First-principles data

OH-terminated α-cristobalite SiO2(101) bearing 4.9 single Si–OH groups per square nanometer, F atom (in a molecule with no bond to the surface; bonded to H; accepting 2 H bonds from O, donating an H bond to O) of intact adsorbed HF, areal coverage of 0.61 per square nanometer by PBEsol ΔSCF on r2SCAN+rVV10 geometries (remark: its lab check passed, but had no case like this) → F 1s core-level binding energy (CLBE, from the surface's pre-adsorption vacuum level, aligned to one measured peak) 692.45 eV
Si(111):H with a single H on every topmost Si atom, F atom (in F2N; bonded to N; one of 2 alike) of reacted NF3 (split into F2N (on Si) and F (on Si)), areal coverage of 0.87 per square nanometer by HSE06 ΔSCF on r2SCAN+rVV10 geometries (remark: other products may be lower; less sure, as electrons probably drifted into a level that the hole pulls down) → F 1s core-level binding energy (CLBE, from the surface's pre-adsorption vacuum level, aligned to one measured peak) 690.50 eV
clean β-Si3N4(0001) surface, F atom (bonded to Si of the surface; one of 2 alike) of reacted WF6 (split into F4W (on N and Si) and 2 × F (on Si)), areal coverage of 0.67 per square nanometer by r2SCAN ΔSCF on r2SCAN+rVV10 geometries (remark: its lab check passed, but had no case like this; the surface is metastable, as it has a lower form; other products may be lower) → F 1s core-level binding energy (CLBE, from the surface's pre-adsorption vacuum level, aligned to one measured peak) 691.72 eV
amorphous Al2O3 with a surface fluorine density of 7.2 nm⁻², F atom (bonded to B, and to Al of the surface; one of 2 alike) of intact adsorbed BF3, areal coverage of 0.90 per square nanometer by PBEsol ΔSCF on r2SCAN+rVV10 geometries (remark: its lab check passed, but had no case like this; one small patch, and a learned potential made the glass; the surface is metastable, as it has a lower form; a bond of the surface opens) → F 1s core-level binding energy (CLBE, from the surface's pre-adsorption vacuum level, aligned to one measured peak) 693.40 eV
bare m-HfO2(001) surface, F atom (in F5W; bonded to W, and to Hf of the surface; F-W 2.12 Å, F-surface Hf 2.10 Å) of reacted WF6 (split into F5OW (with O from the slab, on Hf) and F (on Hf)), areal coverage of 0.95 per square nanometer by HSE06 ΔSCF on r2SCAN+rVV10 geometries (remark: its lab check passed, but had no case like this; the surface is metastable, as it has a lower form; other products may be lower) → F 1s core-level binding energy (CLBE, from the surface's pre-adsorption vacuum level, aligned to one measured peak) 691.63 eV
bare Ru(0001) slab, F atom (bonded to 3 Ru of the surface) of adsorbed atomic F, areal coverage of 0.99 per square nanometer by r2SCAN ΔSCF on r2SCAN+rVV10 geometries (remark: its lab check passed, but had no case like this) → F 1s core-level binding energy relative to EF (calibrated against one experimental peak) 683.15 eV